DFT results

optB88-vdW//rev-vdW-DF2 run on SiCl2 adsorbed on Si-terminated C49-TiSi2(021) (axes a < c < b) (remark: the same calculation in rev-vdW-DF2 missed its lab check) finished: adsorption energy, with more negative values meaning stronger binding = -2.08 eV, reaction energy to form it from the gases HCl, SiH₄ and H₂ = -2.33 eV
r2SCAN meta-GGA run on 4H-SiC (P63mc) with As on 2.78% of the C sites (1.3×10²¹ cm⁻³), periodic array of neutral dopants, site beside 4 Si (hexagonal), at the undoped r2SCAN lattice, site symmetry 3m (remark: not checked against measurements; another form is close in energy, and other methods may prefer it) finished: relative c-axis expansion expected on cell optimization = 0.731 %, in-plane lattice strain (⊥ c) on relaxing the cell = 0.690 %, lattice strain Δa/a0 normalised by the number of dopant atoms per unit volume = 5.24 Å^3, calculated lattice-strain contribution to the doping-induced band gap change = -0.001 eV
r²SCAN + dilute-defect thermodynamics run on Al3Nb in I4/mmm, 0.2 at.% excess Al, D022 structure (remark: this method missed its lab check on diffusion in compounds; a lower path may exist) finished: total effective activation energy along c for diffusion by vacancy pairs (divacancies) at 300 °C, formation plus migration = 6.03 eV
r2SCAN meta-GGA run on NiSi in Pnma, #62, slip along [010] on the (101) plane, spacing of the two atomic layers either side of the cut: 1.36 Å, lattice constants in the order b < a < c (remark: not checked against measurements) finished: unstable stacking fault energy γ_usf with in-plane relaxation also allowed = 1415 mJ/m², normalized displacement at the GSFE curve maximum, with sideways relaxation also allowed = 0.46
harmonic transition-state theory on optB88-vdW//rev-vdW-DF2 run on reaction O2* → 2 O* on Ru(0001) precovered with 2.9 tmm per nm², 1.02 nm² cell, tmm: trimethylenemethane (remark: the same calculation in rev-vdW-DF2 missed its lab check on clean surfaces' barriers; no saddle, as the path falls straight to the products) finished: log10 of the backward rate constant in site⁻¹ s⁻¹ at 300 °C and unit coverages = -17.2
r²SCAN+rVV10 run on bare (111) face of platinum, reaction Hf(NMe2)4 → Hf(NMe2)3* + NMe2* (Hf(NMe2)4 = tetrakis(dimethylamido)hafnium) at a full inhibitor layer of trimethoxy(propyl)silane (bound by Si(nPr)(OMe)3 → SiC6H15O3* + ½ H2; 1.8 per nm²), cell footprint 1.67 nm² (remark: not checked against measurements; an unconfirmed saddle) finished: ETS − E(separated reactants) = 0.00 eV, barrier height measured from the adsorbed state = 0.96 eV, change in transition-state energy due to the inhibitor (inhibited − uninhibited, most favorable site on each) = 3.38 eV
r2SCAN meta-GGA run on a-InGaZnO (In:Ga:Zn = 1:1:2), O atom (bonded to 1 In and 3 Zn; 2.66 Å from the defect) at an O vacancy holding two H (charge 0; as two H on metals; the missing O was bonded to 2 In and 2 Zn; nearest metals Zn at 1.8 Å, In at 2.2 Å, In at 2.4 Å, Zn at 3.0 Å and Ga at 3.4 Å) (remark: such values missed their lab check; a learned potential made the glass) finished: C_Q(¹⁷O) = 1.13 MHz, ηQ = 0.47
transition-state theory on optB88-vdW//r²SCAN+rVV10 run on bare (110) face of tungsten, reaction Si2Cl6 → Si2Cl6* (between the inhibitors) at a full inhibitor layer of (dimethylamino)trimethylsilane (bound by SiMe3(NMe2) → SiC5H14N* + ½ H2; 2.0 per nm²), lateral cell area 1.48 nm², under 10 Pa of gas (remark: not checked against measurements; from a constrained structure, not a true saddle; other bonds change too; the inhibitors move aside, over an unknown barrier; the top may be a constrained point on the way into the layer; with estimated vibrations) finished: base-10 logarithm of the per-site net rate in s⁻¹ at 250 °C, assuming no competing reactions = -9.7, base-10 logarithm of the per-site net rate in s⁻¹ at 400 °C, assuming no competing reactions = -7.7, base-10 logarithm of the per-site net rate in s⁻¹ at 550 °C, assuming no competing reactions = -6.4
transition-state theory on optB88-vdW//r²SCAN+rVV10 run on amorphous SiO₂ with 4.1 OH/nm², reaction O-H* + Hf(OiPr)4 → O-Hf(OiPr)3* + iPrOH (Hf(OiPr)4 = tetraisopropoxohafnium) at a full inhibitor layer of acetic acid (bound by AcOH + OH* → C2H3O2* + H2O; 3.4 per nm²), lateral cell area 1.45 nm², under 10 Pa of gas (remark: not checked against measurements; from a constrained structure, not a true saddle; one patch of a glass that a learned potential made; the separated products may be too high; the slab has a lower form; the true top may be higher; with estimated vibrations) finished: base-10 logarithm of the per-site net rate in s⁻¹ at 150 °C, assuming no competing reactions = 3.5, base-10 logarithm of the per-site net rate in s⁻¹ at 250 °C, assuming no competing reactions = 3.9, base-10 logarithm of the per-site net rate in s⁻¹ at 350 °C, assuming no competing reactions = 2.9
HSE06 hybrid DFT run on 4H-SiC in P6₃mc, #186, Hᵢ defect, 4H polytype, charge 0, spin 1/2, about C3v symmetry, nucleus: Si with 4 C at 1.89 to 1.91 Å and 1 H at 1.94 Å, 1.94 Å from the atom with the most spin, mean of 3 alike (remark: this charge is never the stable one) finished: Voronoi spin population of the atom = 0.015 electrons, PAW-sphere s spin population of the atom = 0.003 electrons, p-projected spin magnetization within the atom's PAW sphere = -0.005 electrons, Nd↑ − Nd↓ in the atom's PAW sphere = 0.013 electrons
ωB97M-V without VV10//ωB97X-D3(BJ) run on gaseous SiF2(NHtBu), name: (tert-butylamido)difluorosilicon (remark: not checked against measurements) finished: mean electronic polarisability at zero frequency = 12.9 Å^3
PBEsol ΔSCF on r²SCAN+rVV10 geometries run on (111) surface of TiN with a full oxygen overlayer where the next nitrogen layer would lie and hydrogen on every third oxygen atom, I atom (bonded to Hf; accepting an H bond from O; one of 4 alike) of intact adsorbed HfI4, θ = 1.08 nm⁻² (remark: not checked against measurements; an idealized termination) finished: BE(I 3d5/2) + Φ(adsorbate-free surface) − BE(I 3d5/2, I bonded to Hf in HfI₄ gas) = -3.35 eV